At the rev-vdW-DF2 level, BHF* dissociation to BH* + F* at the (111) surface of iridium (remark: this method missed its lab check; only an estimate, as no saddle converged) shows an activation barrier relative to the adsorbed reactant of 0.89 eV. According to PBE0-D3(BJ), gaseous SiCl(OiPr)3 has a dipole moment of 0.22 D, a HOMO energy, E_HOMO of -8.32 eV, a calculated HOMO/LUMO gap, ΔE_H-L of 8.11 eV, an E_ZPE of 787.4 kJ mol⁻¹, a S°(298 K) of 584 J/(mol K) and a strongest IR band position (harmonic) of 1099 cm⁻¹. According to r2SCAN+rVV10//rev-vdW-DF2, Sc(cyclo[C(CH2)CHCHCHCH]) adsorbed on Al/Sc-terminated Al3Sc(111) precovered with 12.1 N per nm² (1.16 nm² cell) (remark: the same calculation in rev-vdW-DF2 missed its lab check on clean surfaces; the surface itself rearranges; the layer rearranges into a lower form than its reference; may include a further rebuilding of the surface) has a formation energy referenced to solid Sc and gas-phase CH₄ and H₂ of 3.13 eV and a ΔE_ads relative to the clean surface (positive = weaker adsorption) of -2.10 eV. At the ωB97X-D3(BJ) level, gaseous Ir(SiCl3)(CO)2 shows a dipole moment of 0.84 D.